Ir$_{6}$CoMn in #123 by r²SCAN (remark: metallic, and in good metals electrons carry most of the heat) → bulk over shear modulus 1.67, longitudinal sound speed 5.31 km/s, transverse sound speed 3.06 km/s, mean sound speed 3.40 km/s, Debye temperature 423 K, minimum lattice thermal conductivity 1.1 W/(m K)
CrVSe3 in P21/m by r2SCAN shifted to the HSE06 gap → refractive index at long wavelengths 3.57, electronic permittivity 12.7, refractive index at 589 nm 3.68, birefringence at long wavelengths 0.263, birefringence at 589 nm 0.856, onset of direct absorption at 1 per μm 1.03 eV
N$_{2}$H$_{10}$In$_{2}$B$_{2}$P$_{4}$O$_{18}$ in #2 by r²SCAN → elastic constant (C44) 36.1 GPa, elastic constant (C55) 37.3 GPa, elastic constant (C66) 43.9 GPa, elastic constant (C14) -8.6 GPa, elastic constant (C15) -0.4 GPa, elastic constant (C16) -1.4 GPa
La3Ga3Ge2 in Cmcm by r²SCAN → permittivity at 633 nm (ε1) 5.6, permittivity at 633 nm (ε2) 17
V$_{3}$TiB$_{4}$ in #25 by r²SCAN → electrons per atom (filled shells, Ti 3d) 2.9, band centre from the Fermi level (filled shells, Ti 3d) -2.13 eV, electrons per atom (filled shells, V 3d) 3.9, band centre from the Fermi level (filled shells, V 3d) -2.13 eV, electrons per atom (filled shells, B 2p) 2.6, band centre from the Fermi level (filled shells, B 2p) -4.09 eV
RuYSi$_{2}$ in #62 by r²SCAN → interband ε2 (3 eV) 11, interband ε2 (5 eV) 9.3
Cs3TlMn2I8 in P-3m1 by r2SCAN+U+rVV10 → calculated band gap 3.48 eV
IrSnO$_{4}$ in #65 by r²SCAN → plasma frequency 0.98 eV, rms Fermi velocity 1.88 ×10⁵ m/s, resistivity times mean free path 103 ×10⁻¹⁶ Ω m², lowest plasma frequency 0.61 eV, highest plasma frequency 1.47 eV, resistivity times mean free path along best axis 50.7 ×10⁻¹⁶ Ω m²
Fe$_{5}$As in #65 by r²SCAN → field gradient Vzz (As) 1.80 ×10²¹ V/m², field gradient's asymmetry (As) 0.49, quadrupole coupling size (As) 13.5 MHz, highest NQR line (As) 7.03 MHz
MnLiP in #129 by r2SCAN shifted to the HSE06 gap → refractive index at long wavelengths 3.10, electronic permittivity 9.59, refractive index at 589 nm 3.79, birefringence at long wavelengths 0.441, birefringence at 589 nm 0.561, onset of direct absorption at 1 per μm 1.84 eV
ScRhPtAl in F-43m by r²SCAN → nearest neighbours (Rh–Al) 2.71 Å, nearest neighbours (Sc–Pt) 2.71 Å
Ga$_{3}$Zn$_{4}$La$_{2}$Ge in #115 by r²SCAN → resistivity times mean free path along worst axis 27.4 ×10⁻¹⁶ Ω m²